First-principles data

GeNi2O6Pt [R3]
functional: r2SCAN+U
formation energy per atom: -1.24 eV atom⁻¹

CaN2Si [Pna21]
functional: r2SCAN
magnetic moment: 0.00 μ_B/atom

BaTcO3 [Pm-3m]
functional: HSE06
calculated energy gap: 2.79 eV

KNa2CoV2O8 [P-3]
functional: r2SCAN+rVV10
mean atomic volume: 12.1 Å3/atom

Dy2Ni3OP3 [P4/nmm]
functional: r2SCAN
mean atomic volume: 14.2 Å3/atom

InNO8Zn4 [P21], carriers: electrons
functional: HSE06
me* (HSE06, lightest direction): 0.37 m_0
HSE06 conduction-band effective mass in the heavy-mass direction: 19.48 m_0
conduction-band DOS effective mass from HSE06: 0.77 m_0
assured electron density-of-states effective mass (HSE06): 0.77 m_0
electron Fermi-surface complexity factor calculated with the HSE06 hybrid functional: 1.7
assured Nv*K* for electrons (HSE06): 1.7

α-O5SV
functional: Slack's formula on r2SCAN+U's elastic constants
phonon thermal conductivity at T = 300 K (Slack model): 10.3 W/m-K

LaMnOSb [P4/nmm], temperature: 300, mass of: Sb, mass: 74.9
functional: Boltzmann equation in r2SCAN, with Sb's mass set to 74.9
mean relative phonon linewidth at 300 K (BTE, r2SCAN, one element's mass changed): 1.47 %
share of κ_lat due to interband phonon tunnelling at 300 K (r2SCAN, Boltzmann equation, mass substitution on one element): 1.17 %
relative weight of four-phonon processes in the scattering of heat-conducting phonons at 300 K after changing the mass of one atomic species (r2SCAN Boltzmann transport): 6.9 %
mean free path above which phonons carry half of the heat at 300 K (Boltzmann transport equation, r²SCAN, altered mass for one element): 43.4 nm

zinc gallium aluminum oxide (Zn4Ga5Al3O16) [R-3m]
functional: r2SCAN
crystallographic density Dx: 5.61 g/cm3
formation energy ΔEcp relative to the most competing phases: 8 meV per atom
cohesion energy: 5.04 eV atom⁻¹

AsCdP [I212121], temperature: 300
functional: Boltzmann equation in PET-MAD, on a structure that the potential relaxed and DFT didn't
proportion of lattice thermal conductivity due to interband phonon tunnelling at 300 K (Boltzmann transport, machine-learned interatomic potential): 1.99 %
four-phonon scattering rate normalized to the total rate for heat-carrying phonons at 300 K (BTE with MLP force constants): 6.7 %
κ-weighted median phonon MFP (MLIP, BTE, 300 K): 50.8 nm
lattice thermal conductivity κa at 300 K (Boltzmann transport, ML potential): 2.75 W/m-K
lattice thermal conductivity along the b axis at 300 K from the Boltzmann transport equation with a machine-learning potential: 3.22 W/m-K
c-axis κ_lat at 300 K from Boltzmann transport with a machine-learned force field: 4.86 W/m-K

pyrochlore La2O7Ti2
functional: r2SCAN
formation energy per atom: -3.58 eV atom⁻¹

lutetium titanium oxide (Lu4Ti3O12) [P-1]
functional: r2SCAN
bulk modulus B0: 193 GPa

W4IrC3 [P-6m2]
functional: r2SCAN
formation energy per atom: -0.17 eV atom⁻¹

AlAs3AuCdLi3(011) surface [C2221]
functional: r2SCAN
valence band maximum below the vacuum level: 4.53 eV

sodium nickel titanium oxide (Na2NiTiO4) [P2/c]
functional: r2SCAN+U, with HSE06's ε∞
maximum phonon frequency ω_max at Γ (with NAC): 701 cm^-1
zero-frequency birefringence: 2.80

Ba2Ti3Nb5O12 [P4mm]
functional: r2SCAN
RMS Fermi velocity vF,rms: 2.79 10⁵ m/s
intraband plasma frequency for a-axis polarisation: 2.47 eV
ħω_p,b: 2.47 eV
plasma energy along the c direction: 1.41 eV

N2Sc3Si [P63/mmc]
functional: r2SCAN
RMS Fermi velocity vF,rms: 6.12 10⁵ m/s
intraband plasma frequency for a-axis polarisation: 4.24 eV
ħω_p,b: 4.24 eV
plasma energy along the c direction: 1.56 eV

Cs2KO8Rb3Ta2 [R3]
functional: PBE0
calculated min. direct gap: 5.71 eV
crystallographic density Dx: 4.47 g/cm3
formation energy ΔEcp relative to the most competing phases: 29 meV per atom

Cs3AlBi2 intermetallic [C2/m]
functional: r2SCAN+rVV10
magnetic moment: 0.00 μ_B/atom

iridium gallium phosphide (Ir4Ga5P) [Pna21], (011) face
functional: PBEsol
E_surf: 1.53 J m⁻²

rubidium niobium oxide (RbNbO3) [P4mm]
functional: r2SCAN
ε_elec from r2SCAN: 3.89

bismuth antimonide (Bi3Sb) [Im-3m]
functional: r2SCAN+rVV10
bulk modulus B0: 56 GPa

scandium tantalum oxide (Sc3TaO7) [Cm], (101) face
functional: r2SCAN
E_surf: 1.14 J m⁻²

PdP2 [C2/c]
functional: r2SCAN+rVV10
bulk modulus B0: 125 GPa

barium samarium palladium oxide (BaSm2PdO5) [Pnma]
functional: r2SCAN
crystallographic density Dx: 7.62 g/cm3

OsBeGe [P3112]
functional: r2SCAN
elastic shear modulus: 148 GPa
elastic modulus (E): 365 GPa

Sc3BiN [Pm-3m]
functional: r2SCAN
crystallographic density Dx: 6.58 g/cm3
formation energy ΔEcp relative to the most competing phases: 159 meV per atom
cohesion energy: 4.94 eV atom⁻¹
density of states at the Fermi level: 0.76 per eV per atom

PtTl2 [I4/mcm]
functional: r2SCAN
calculated energy gap: 0.00 eV
experimental value: band gap 0 eV (C16, a metal, no gap)

magnesium cadmium phosphide (MgCdP4) [F222]
functional: r2SCAN
elastic shear modulus: 26 GPa
elastic modulus (E): 67 GPa

cesium vanadium selenide (Cs5V2Se6) [P1]
functional: r2SCAN
formation energy per atom: -1.27 eV atom⁻¹

F2NbO2Tl [Cc]
functional: r2SCAN+rVV10
formation energy per atom: -2.72 eV atom⁻¹

lithium nickel sulfide (Li3NiS8) [R-3]
functional: r2SCAN
width of the energy window where the principal components of Re ε differ in sign: 0.00 eV
C*ab: 22
CIELAB lightness: 55
a*: 13
b* component in CIE L*a*b* color space: 17
smallest principal value of ħω_p: 2.71 eV